First-principles data

Q: What does r2SCAN give for the (110) face of NbTi₂Si₆ [C222] (outermost layer Ti, subsurface 2 Si)?
A: The work function φ is 3.33 eV.

Q: What does r²SCAN with HSE06 band edges give for a silicon-on-nitrogen antisite defect in β-trisilicon tetranitride (crystallographic site 2c: x/a = 1/3, y/b = 2/3, z/c = 0.25) (remark: further charges may be stable)?
A: The unpaired electron number in the q = +3 state is 0.00, the unpaired electron number in the q = +2 state is 1, the unpaired electron number in the q = +1 state is 0.00, the unpaired electron number in the q = 0 state is 1 and the unpaired electron number in the q = -1 state is 0.00.

Q: What does HSE06 give for Ga on Zn's site next to a vacancy of In in InGaZnO4 [P2/m] (an ordered alloy) (remark: Ga_Zn–v_In can rearrange into a lower defect)?
A: The association energy (EF = Ev + Eg/2, positive = bound) is 0.96 eV and the association energy (n-type limit, EF = Ec, positive = bound) is 0.96 eV.

Q: What does r²SCAN+rVV10 give for the (0001) face of 1T-vanadium(IV) selenide (outermost layer Se, subsurface V)?
A: The shift of the outer Se atoms toward the vacuum, relative to the slab midplane is 0.01 angstrom.

Task: estimate the r²SCAN with HSE06 band edges result for the oxygen vacancy in MgLa₂GeO₆ [R3̄] (growth conditions giving the lowest defect formation energy).
Answer: formation energy E_f of the defect with charge +2 for a Fermi level at the top of the valence band -4.41 eV, formation energy E_f of the defect with charge +1 for a Fermi level at the top of the valence band -1.04 eV, formation energy E_f of the defect with charge 0 for a Fermi level at the top of the valence band 2.23 eV and formation energy E_f of the defect with charge -1 for a Fermi level at the top of the valence band 7.71 eV

Q: What does r2SCAN give for a randomly mixed alloy of La₀.₈₇₅Y₀.₁₂₅VO₄ [I4₁/amd]?
A: The enthalpy of formation is -3.28 eV/atom.

Task: estimate the r²SCAN with HSE06 band edges result for In vacancy in AgInW2O8 [P2/c].
Answer: ZPL energy for electron capture by the -2 charge state 2.17 eV, reorganization energy for electron capture by the q = -2 defect 0.58 eV, avg. phonon energy (e⁻ capture at q = -2) 70 meV, lower bound to the Huang-Rhys S factor for electron capture at a centre in charge state -2 8.3, classical activation energy for non-radiative electron capture by a centre of charge -2 1.10 eV and peak photon energy emitted if electron capture by the -2 charge state is radiative 1.59 eV

Task: estimate the r²SCAN with HSE06 band edges result for Ni on Zn's site in ZnAl2Se4 [I-4].
Answer: full width at half maximum of the emission band at room temperature for hole capture at charge -1 0.28 eV

Task: estimate the r²SCAN with HSE06 band edges result for interstitial Sr in Sr5Ti2N6 [C2/c] (remark: further charges may be stable).
Answer: unpaired electron number in the q = +2 state 0.00 and unpaired electron number in the q = +1 state 1

Q: What does r2SCAN give for the sulfur-tungsten pair (S_O–W_Hf) in m-hafnium dioxide (remark: S_O–W_Hf(+6) may not be converged; the host may rearrange around S_O–W_Hf(+6); a level of S_O–W_Hf may be missing)?
A: The association energy ((S_O-W_Hf)⁶⁺ from S_O⁴⁺ + W_Hf²⁺, positive = bound) is -1.34 eV.

Task: estimate the r²SCAN with HSE06 band edges result for the zinc vacancy in Au₂ZnF₈ [P2₁/c] (remark: further charges may be stable).
Answer: unpaired electron number in the q = -1 state 1 and unpaired electron number in the q = -2 state 0.00

Q: What does HSE06 give for the (001) face of CoZnSr₃O₆ [C2/c] (outermost layer O, subsurface Sr, from the bulk band edges)?
A: The CBM depth below vacuum is 2.80 eV.